Task: estimate the PET-OMat-S (machine-learned potential) result for VCu$_{3}$ [Fm$\bar{3}$m].
Answer: formation energy per atom 0.15 eV/atom

Task: estimate the GGA-PBEsol result for SrIn$_{5}$O$_{8}$ [F$\bar{4}$3m].
Answer: average volume per atom 14.7 Å^3/atom

Q: What does PET-OMat-S (machine-learned potential) give for Cs2CaMn2Te4 [C2/m] (remark: not the ground state; without LO-TO splitting)?
A: The top zone-centre optical mode is 209 1/cm.

Task: estimate the MS0 result for Au$_{2}$CuAs [P4/mmm].
Answer: density of electronic states g(E) within roughly 0.2 eV on either side of the Fermi level 0.280 states/eV per atom

Q: What does GGA-PBEsol give for Ta$_{2}$WO$_{8}$ [P1] (on the lattice of V2WO8)?
A: The strong-absorption onset (α = 10 μm⁻¹) is 3.175 eV, the R(589 nm) is 19.40 %, the index of refraction n for 589 nm light is 2.573, the extinction coefficient k at 589 nm is 0.063, the index of refraction n for 193 nm light is 1.950 and the extinction coefficient k at 193 nm is 1.591.

Q: What does MACE-MPA-0 (machine-learned potential) give for Ba$_{4}$Hg$_{2}$AsP$_{3}$ [P1] (P1 order with 38% unlike pairs)?
A: The relative energy vs. the Cm ordering with 44% heteroatomic pairs is 3.652 meV per atom.

Task: estimate the r²SCAN result for a sheet of HfSnTeS3 (remark: doubtful: differences from other cells or methods may come from unequal k-meshes, smearings or other settings).
Answer: in-plane ⟨Y$_{2D}$⟩ 58.29 N/m

Q: What does r²SCAN+D3(BJ) give for In$_{2}$SeS [Cm]?
A: The formation energy per atom is -0.69 eV/atom.